First-principles data

willemite-II Si3N4 by PW91 → energy per atom referenced to the P31c structure 87.81 meV per atom
spinel Sn3N4 by r2SCAN (remark: doubtful: it includes the strain energy of another functional's geometry) → energy per atom referenced to the P31c structure -135.2 meV per atom